First-principles data

## RbCdInBi₂ (P2₁/m, no. 11), (001)-oriented surface
r2SCAN+rVV10 results
work function: 1.50 eV

## Fe₂AlB₂ (Cmmm, no. 65), (111)-oriented surface
GGA-PBEsol results
work function: 5.02 eV

## TiRe (Pm3̄m, no. 221), (111)-oriented surface
r²SCAN results
work function: 4.11 eV

## Ba2Cu5O10 (P2/m), (11-2) surface
r²SCAN results
work function: 5.65 eV

## TaMnAl (Imma), (103) surface
r²SCAN results
work function: 4.43 eV

## Hf₅NbC₆ (C2/m, no. 12), (101̄)-oriented surface
r²SCAN results
work function: 3.76 eV

## ScAuGe (F4̄3m, no. 216), (100)-oriented surface
r²SCAN results
work function: 3.94 eV

## TiVN₂ (R3̄m, no. 166), (101̄4)-oriented surface
r²SCAN results
work function: 2.93 eV

## Nb₂Mn (I4/mmm, no. 139), (116)-oriented surface, spin-unpolarized
r²SCAN results
work function: 3.68 eV

## B3 TiN, (110)-oriented surface
r²SCAN results
work function: 3.36 eV
measured: TiN (Fm-3m): work function = 4.7 eV

## Mn₄Ni₃Al (Imm2, no. 44), (100)-oriented surface
r²SCAN results
work function: 3.95 eV

## Sc₂Fe₃Si (P6₃/mmc, no. 194), (101̄2)-oriented surface
GGA-PBEsol results
work function: 3.43 eV

## CoGe (P2₁/c, no. 14), (101̄)-oriented surface
r²SCAN results
work function: 4.45 eV

## SmS (Fm3̄m, no. 225), (100)-oriented surface
r²SCAN results
work function: 2.27 eV

## PdPb2Se (R-3m), (0001) surface
r2SCAN+rVV10 results
work function: 4.89 eV

## KFe4N4 (I4/m), (120) surface
r²SCAN results
work function: 3.05 eV